| formula | symmetry | case | measured | functional | remark | result |
|---|---|---|---|---|---|---|
| IK | Fm3̄m, No. 225 | - | band gap = 6.17 eV | PBEsol | - | computed electronic band gap 3.89 eV |
| Al₂As₂InP | I4̄m2, No. 119 | +1.5% biaxial strain in the (001) plane | - | PBEsol+D3(BJ) | - | computed electronic band gap 1.24 eV |
| D022 Al₃Ta | - | -3.6% biaxial strain in the (110) plane, other dimensions held | - | PBEsol | doubtful | directionally averaged bare plasma frequency 1.902 eV |
| AlBP₂ | P3m1, No. 156 | - | - | GW (G0W0 from PBE) | - | computed electronic band gap 1.12 eV |